First-principles data

monoclinic Ta2O4(CO3) (#14) by r2SCAN+rVV10 → calculated energy band gap 3.52 eV
rhombohedral Ba2Hg6ScCr3Os4O24 (#148) by r2SCAN+rVV10 → cell volume per atom 11.8 Å3/atom